{"formula": "Cu1 Nb1 Si1", "sg": "P4/nmm, No. 129", "xc": "DFT (r2SCAN)", "r2SCAN full-QHA average linear CTE at room temperature [10⁻⁶/K]": 8.5, "fraction of the positive contribution to thermal expansion canceled by modes with negative Grüneisen parameters at room temperature (r2SCAN) [%]": 0.00, "min. directional CLTE (r2SCAN, 300 K) [10⁻⁶/K]": 7.4, "maximum coefficient of linear thermal expansion in any direction at room temperature (r2SCAN) [10⁻⁶/K]": 9.7}
{"formula": "trilithium niobate (Li3NbO4)", "sg": "I-42m, No. 121", "xc": "DFT (r2SCAN)", "r2SCAN full-QHA average linear CTE at room temperature [10⁻⁶/K]": 16.0, "fraction of the positive contribution to thermal expansion canceled by modes with negative Grüneisen parameters at room temperature (r2SCAN) [%]": 2}
{"formula": "Au2 Mo3 N2", "sg": "P6_3/mmc, No. 194", "xc": "DFT (r2SCAN)", "r2SCAN full-QHA average linear CTE at room temperature [10⁻⁶/K]": 9.7, "fraction of the positive contribution to thermal expansion canceled by modes with negative Grüneisen parameters at room temperature (r2SCAN) [%]": 0.00, "min. directional CLTE (r2SCAN, 300 K) [10⁻⁶/K]": 8.8, "maximum coefficient of linear thermal expansion in any direction at room temperature (r2SCAN) [10⁻⁶/K]": 9.5}